Q: What does transition-state theory on rev-vdW-DF2//r2SCAN+rVV10 give for the reaction O-H* + Mo(cht)(CO)3 → O-Mo(CO)3(cht·H)* (Mo(cht)(CO)3 = tricarbonyl(cycloheptatriene)molybdenum) at a full inhibitor layer of (dimethylamino)trimethylsilane (bound by SiMe3(NMe2) + H* → SiC3H9* + C2H7N; 2.8 per nm²) on amorphous SiO$_{2}$ surface with an OH density of 4.1 nm⁻² (10 Pa gas pressure, 1.45 nm² cell) (remark: not checked against measurements; an upper limit; from a constrained structure, not a true saddle; one patch of a glass that a learned potential made; the slab has a lower form; the true top may be higher; with estimated vibrations)?
A: The Arrhenius activation energy at 250 °C, relative to the adsorbed state is 2.22 eV, the log10[k(250 °C)/s⁻¹] for the adsorbed precursor state reacting is -8.8 and the log10 of the fraction of impinging molecules that react at 250 °C is -22.7.